First-principles data

* gallium oxide (GaO) in P6₃/mmc, No. 194, scheme: MBD-FI, parts: layers: HSE06+MBD-FI interlayer binding energy (HSE06+MBD-FI) 24.8 meV Å⁻²
* hexagonal GaS, scheme: MBD-FI, parts: layers: HSE06+MBD-FI (on r2SCAN+rVV10's structures) interlayer binding energy (HSE06+MBD-FI) 12.6 meV Å⁻²
* MnAs₂F₁₂ in P2₁, No. 4, scheme: MBD-FI, parts: layers: HSE06+MBD-FI (on r2SCAN+U+rVV10's structures) interlayer binding energy (HSE06+MBD-FI) 6.6 meV Å⁻²
* TaSeBr in C2/m, No. 12, scheme: MBD-FI, parts: layers: HSE06+MBD-FI interlayer binding energy (HSE06+MBD-FI) 14.9 meV Å⁻²
* tantalum selenide (Ta₄Se₉) in R3m, No. 160, scheme: MBD-FI, parts: layers: HSE06+MBD-FI (on r2SCAN+D4's structures, with its gain from restacking) interlayer binding energy (HSE06+MBD-FI) 15.7 meV Å⁻²
* NaOH·H₂O in Pbca, No. 61, scheme: MBD-FI, parts: layers: HSE06+MBD-FI (on r2SCAN+rVV10's structures) interlayer binding energy (HSE06+MBD-FI) 22.1 meV Å⁻²
* cobalt oxide (Co₂O₃) in C2/c, No. 15, scheme: MBD-FI, parts: layers: HSE06+MBD-FI (on r2SCAN+U+rVV10's structures) interlayer binding energy (HSE06+MBD-FI) 15.2 meV Å⁻²
* manganese chloride (MnCl₂) in P-3m1, No. 164, scheme: MBD-FI, parts: layers: HSE06+MBD-FI (on r2SCAN+rVV10's structures) interlayer binding energy (HSE06+MBD-FI) 9.1 meV Å⁻²
* GeS₂ in P-3c1, No. 165, scheme: MBD-FI, parts: layers: HSE06+MBD-FI interlayer binding energy (HSE06+MBD-FI) 9.3 meV Å⁻²
* indium gallium sulfide (InGaS₃) in P3c1, No. 158, scheme: MBD-FI, parts: layers: HSE06+MBD-FI (on r2SCAN+rVV10's structures) interlayer binding energy (HSE06+MBD-FI) 12.9 meV Å⁻²
* 2H-NbS₂, scheme: MBD-FI, parts: layers: HSE06+MBD-FI (on r2SCAN+rVV10's structures) interlayer binding energy (HSE06+MBD-FI) 21.2 meV Å⁻²
* hafnium telluride (HfTe) in P4/nmm, No. 129, scheme: MBD-FI, parts: layers: HSE06+MBD-FI (on r2SCAN+rVV10's structures) interlayer binding energy (HSE06+MBD-FI) 42.6 meV Å⁻²
* ReBeON₂H in Pm, No. 6, scheme: MBD-FI, parts: layers: HSE06+MBD-FI (on r2SCAN+rVV10's structures) interlayer binding energy (HSE06+MBD-FI) 89.5 meV Å⁻²
* hafnium selenide (HfSe₅) in Cmcm, No. 63, scheme: MBD-FI, parts: layers: HSE06+MBD-FI (on r2SCAN+D4's structures) interlayer binding energy (HSE06+MBD-FI) 13.7 meV Å⁻²
* LiTiV2F15 in R3c, scheme: MBD-FI, parts: layers: HSE06+MBD-FI (on r2SCAN+U+rVV10's structures) (remark: unreliable with an alkali metal) interlayer binding energy (HSE06+MBD-FI) 10.0 meV Å⁻²
* TlO(OH) in Cmc21, scheme: MBD-FI, parts: layers: HSE06+MBD-FI (on r2SCAN+rVV10's structures) interlayer binding energy (HSE06+MBD-FI) 46.3 meV Å⁻²